Calculated properties

Crystal & Space group & System & Functional & Remark & Result \\
\hline
Hf$_3$Co & Cmcm & neutral Hf vacancy (14-fold site), cobalt-rich, 24 atoms/cell & hybrid DFT (HSE06) & doubtful: it includes the strain energy of another functional's geometry & E$_f$ 2.9 eV \\
V$_2$Te$_3$ & C2/m & sheet, 2L & r2SCAN+D3(BJ) & - & cleavage energy 0.5 J m⁻² \\
YRh$_2$Ga$_2$ & - & (100) film, film thickness ~8 Å, plane indexed on the ordered lattice & DFT (PBEsol) & - & vacuum work function 4.1 eV \\
SrMg$_2$Pt & Cmcm & - & DFT (PBEsol) & - & electronic density of states near the Fermi level (within about 0.2 eV) 0.541 states/eV per atom; G$_H$ 24.05 GPa; VRH-averaged elastic modulus E 61.20 GPa; Poisson's ratio (Hill) 0.272; longitudinal sound velocity v$_l$ (polycrystalline) 3.675 km/s; shear sound speed (polycrystalline) 2.056 km/s \\